CoAl (Pm-3m), in uniaxial strain normal to (100), lateral lattice held by r2SCAN meta-GGA (remark: run without spin, though a magnetic state lies lower at the highest stress; past the first instability in r2SCAN) -> distance between the Co-Co neighbours that the load stretches most (at 66% tensile strain) 4.681 Å, distance between the Co-Co neighbours that the load stretches most (at 69% tensile strain) 4.765 Å